How well do first-principles methods describe Pr3Ga5O12 (Ia-3d)?

### Density
| source | value | notes |
|---|---|---|
| r²SCAN | 6.4 g/cm³ | calculated |
| PBEsol | 6.45 g/cm³ | calculated |
| measured | 6.4 g/cm³ | garnet |